Computed values

r2SCAN+rVV10 run on CdI2-type MgI₂ in No. 164 finished: bulk modulus = 18 GPa
HSE06 hybrid DFT run on Cu2In2SeS3 in C2 finished: complexity factor of the holes in HSE06 = 2.0, hole mass in HSE06, in the lightest direction = 0.82 mₑ, hole mass in HSE06, in the heaviest direction = 1.09 mₑ, least vertical distance from the holes' band to the next, near its edge, in HSE06 = 0.02 eV, assured complexity factor of the holes in HSE06 = 2.0, assured density-of-states mass of the holes in HSE06 = 1.49 mₑ